crystal & space group & system & theory & remark & result \\
\hline
atomic Cl coadsorbed with 3.7 preadsorbed P atoms per nm² on Rh(211) & - & periodic surface cell of 1.07 square nanometres & rev-vdW-DF2 & - & minimum bond length from adsorbed-species chlorine to surface rhodium 2.37 Å \\
Ta on Hf's site near the interface of monoclinic HfO2(001) on amorphous SiO2 & - & 1.0 Å into the monoclinic HfO2 from interface 2, at a site bonded to 7 O & DFT (r2SCAN) & one site in one model; one charge is only metastable; the same calculation in HSE06 missed its lab check & thermodynamic transition level ε(0/-1) referenced to the valence band maximum of monoclinic HfO2 4.80 eV \\
magnesium oxide & - & Vac(Mg)–Ga(Mg) complex, charge 0, spin 1/2, about Cs symmetry, nucleus: Mg with 6 O at 2.01 to 2.23 Å, 2.23 Å from the atom with the most spin & PBEsol on HSE06 geometries & HSE06, which gave the structure, may spread the hole too far & ²⁵Mg quadrupolar coupling constant CQ 2.51 MHz; integrated spin magnetization in the atom's Voronoi volume 0.006 electrons \\
cubic indium oxide & - & Zn(In)–N(O) complex, charge +3, spin 1/2, on the In site with 6 O at a mean 2.19 Å, about C1 symmetry, nucleus: In with 6 O at 2.11 to 2.36 Å, 3.43 Å from the atom with the most spin & hybrid DFT (HSE06) & the isotropic part lacks core polarization & isotropic part of the ¹¹⁵In hyperfine interaction 33.7 MHz; b(¹¹⁵In) (A∥ = a + 2b) 3.88 MHz \\
hydrogenated amorphous SiC with 42 atomic percent hydrogen (simulated as Si40C44H60) & - & reaction Si-H + HBr → Si-Br + H2 of one molecule with one Si-H bond, at one 1.5 Å bond picked for a low transition state, with the attacked Si bonded to 1 H and 3 C, and the leaving H to 1 Si, at the transition state & r2SCAN+rVV10 & the glass is a bond-switching model & Bader effective charge of the Si being attacked 2.56 e; net atomic charge of the leaving H from Bader analysis -0.06 e; Bader charge of the bromine from the molecule -0.69 e; Bader charge of the transferred hydrogen 0.02 e \\
orthorhombic Hf0.5Zr0.5O2(100) on amorphous SiO2 & - & O atom (bonded to 2 Zr at 2.11 to 2.24 Å and 2 Hf at 2.15 to 2.17 Å; 2.5 Å from the defect's centre; 5.2 Å into the orthorhombic Hf0.5Zr0.5O2 from the interface) at an O vacancy (charge -2; 4.5 Å into the orthorhombic Hf0.5Zr0.5O2 from the interface) in a stack & HSE06 ΔSCF & atoms' shifts narrowly missed their lab check; one small model of the interface; the alloy is an ordered stand-in & O 1s core-level shift vs. the average line in pristine orthorhombic Hf0.5Zr0.5O2 0.14 eV \\
clean, distorted cubic TaN(100) surface & - & C atom (bonded to 3 H and N; one of 4 alike) of intact adsorbed Zr(NEtMe)4, adsorbed at a surface density of 0.65 × 10¹⁴ per cm² & r2SCAN+rVV10 & the thin slab distorts; the surface is metastable, as it has a lower form & carbon–hydrogen bond length 1.10 Å; carbon–nitrogen bond length 1.47 Å; Δz above the uppermost heavy atom of the adsorbate-free surface 2.5 Å \\
TiO2(001) (anatase, hydroxylated, terminal OH at 4.7 nm⁻²) & - & Cl atom (bonded to Si) of intact adsorbed SiHCl3, adsorbed at a surface density of 0.78 × 10¹⁴ per cm² & r2SCAN on r2SCAN+rVV10 geometries & the real surface's full reconstruction is left out & Q_Bader of Cl (ground state) -0.74 e; Bader charge on Cl in the core-hole state, including the charge of the hole 0.03 e; Bader electrons gained by the adsorbate upon core-hole creation (overestimates the charge transfer) 0.16 \\
Si0.5Ge0.5(100)-(2×1), with one Cl on each dimer atom & - & O atom (bonded to 2 Si of the surface) of adsorbed atomic O, coverage 0.82 per nm² & r2SCAN on r2SCAN+rVV10 geometries & one random arrangement of the alloy; a bond of the surface opens & Q_Bader of O (ground state) -1.64 e; Bader charge on O in the core-hole state, including the charge of the hole -0.97 e; Bader electrons gained by the adsorbate upon core-hole creation (overestimates the charge transfer) 0.34 \\
a shorted capacitor of polar (Pca21) ZrO2 (111) between Ru(0001) electrodes & - & 6 cation planes thick, hcp Ru strained to fit the film, abrupt single-domain model, polarization counted from cubic fluorite, with 1/2 O added and 1/2 H added for each outermost cation at its top interface, polarized toward the top interface & RPBE on r2SCAN+rVV10 geometries & the same calculation in HSE06 missed its lab check & electron Schottky barrier height with polarization pointing away from the interface 1.51 eV; Schottky barrier for electrons ΦBn (P toward the contact) 2.06 eV; hole Schottky barrier height with polarization pointing away from the interface 2.43 eV; EF − EV at the interface that the polarisation points towards 1.88 eV \\
gas-phase protolysis Pt(MeCp)(CH3)3 + HBr → Pt(MeCp)(CH3)2Br + CH4 & - & - & r2SCAN-D4//ωB97X-D3(BJ) & the same calculation in ωB97M-V missed its lab check on activation energies & enthalpy of the singlet transition state for step 2 of 2 relative to the separated reactants at 298 K 74.5 kJ/mol \\
RuTi & Pm-3m, cubic & Ca diffusion by exchange with a vacancy, substituting for Ti, as a complex with a vacant Ti site & DFT (r2SCAN) & not checked against measurements; may not be converged with the cell's size & impurity–vacancy binding energy (positive if attractive) 0.03 eV \\
reaction Mo((CH3)3CN)2(N(CH3)2)2* + O* → Mo((CH3)3CN)2(CH3NCH2)(N(CH3)2)* + OH* on Mo(321) precovered with 7.8 O per nm² & - & periodic surface cell of 1.67 square nanometres & harmonic transition-state theory on r2SCAN+rVV10//rev-vdW-DF2 & the same calculation in rev-vdW-DF2 missed its lab check on clean surfaces' barriers; the layer rearranges into a higher form than its reference, and a lower one may exist; it may split as it lands; may be too fast, as any rise to the separated fragments isn't counted & log10 of the forward rate constant in s⁻¹ at 200 °C, per site at unit coverages -6.9; log10 of the forward rate constant in s⁻¹ at 300 °C, per site at unit coverages -3.4; log10 of the forward rate constant in s⁻¹ at 400 °C, per site at unit coverages -0.9 \\
Si(100)-(2×1), with one H on each dimer atom & - & band of the antisymmetric Mo-N stretch of N bonded to C and Mo (mixed with the C-N stretch of N bonded to C and Mo; rock of CH3 bonded to C; one mode per cell) at the reacting site after the step Si-H* + Mo(NtBu)2(NMe2)2 → Si-Mo(NtBu)2(NMe2)* + HNMe2, 1.2 nm² cell & r2SCAN+rVV10 & not checked against measurements; the product may have lower forms & infrared intensity I⊥ (per cell, field perpendicular to the surface plane) 0.0 km/mol \\
α-quartz SiO2 & P3221 & Ge on Si's site next to Hf on Si's site, charge -1, spin 1/2, about C1 symmetry, nucleus: Hf with 5 O at 1.92 to 2.55 Å, part of the defect, 3.14 Å from the atom with the most spin & DD-PBE0 on HSE06 geometries & a lower, rearranged state exists & integrated spin magnetization in the atom's Voronoi volume 0.001 electrons \\
an O vacancy near the interface of GeO2 on Ge(111) & - & 4.7 Å into the amorphous GeO2 from interface 1, at a site bonded to 2 Ge & HISS & one site in one model; one charge is only metastable; the same calculation in HSE06 missed its lab check & trap energy ET − EV for the +2/+1 transition, referenced to the Ge valence band -0.14 eV; trap energy ET − EV for the +2/0 transition, referenced to the Ge valence band -0.85 eV; trap energy ET − EV for the +1/0 transition, referenced to the Ge valence band -1.57 eV \\